Compound	Symmetry	Method	Elastic Debye temperature [K]
ordered MoIn0.5Ga0.5O4	C2	MACE-MPA-0 (machine-learned potential)	438.5
CsRb3OBr2	Immm	MACE-MPA-0 (machine-learned potential)	137.7
Co2 Cu6 Pd3 Pt5	P1	EAM (force field)	275.5
AgZn2GaTe4	Pm	PET-MAD-S 1.6 (machine-learned potential)	186.2
Ba3 Ge2 Zn4	C2/m	DFT (PBEsol)	216.6
YCu3P2	C2/m	DFT (PBEsol)	336.3
ordered Cs0.5K0.5O4Br0.5Cl0.5	R3m	DFT (r2SCAN)	191.0
Zr2SiGeO8	I-4m2	DFT (r2SCAN)	655.2
BaZnSeS	P2/m	DFT (r2SCAN)	195.0
HfTi5Ga6	Immm	DFT (PBEsol)	416.1
Ca1 Cd1 O7 V2	C2	DFT (r2SCAN)	385.5
Cs4H2FBr	Pmmm	DFT (PBEsol)	139.2
Cu5 Ni6 Ta1	P2/m	DFT (PBEsol)	404.0
Tb3Y2Ru2O12	C2/m	SevenNet-l3i5 (machine-learned potential)	418.3
BaCaCdSb2	Cmc21	DFT (PBEsol)	215.9
Ca2MgRh2	C2/m	DFT (r2SCAN)	293.8
Ca1 Ir1 Ru1	Imma	DFT (r2SCAN)	269.8
Ag2CuPS4	I-4	DFT (PBEsol)	220.8
Au2 Ga4 Sr3	C2/m	DFT (PBEsol)	209.0
Ba2CuAsO	P21/m	DFT (r2SCAN)	254.0
Ge4 La3 Pd2	C2/m	PET-MAD-S 1.6 (machine-learned potential)	252.6
Li4SiGeS6	Cm	PET-MAD-S 1.6 (machine-learned potential)	334.0
Mn4 Nb1 Ti1	P-3m1	DFT (PBEsol)	424.2
Ba5 O8 Sr1 Ti1	Immm	rigid-ion Morse (force field)	315.1
Al3 Sc1 Te6	R3	DFT (PBEsol)	217.2
N1 Zn1 Zr2	Cmcm	DFT (PBEsol)	464.9
Al1 O1 Zr3	Cmcm	DFT (r2SCAN)	463.7
Ag1 Ca2 Cu2	C2/c	DFT (PBEsol)	241.7
LaCu3P2	C2/m	DFT (r2SCAN)	305.1
Rb2MgSnTe4	I-42m	DFT (PBEsol)	147.2
La3 Sn2 Zn2	Immm	DFT (PBEsol)	222.3
MgZr2Pt	P4mm	DFT (PBEsol)	293.9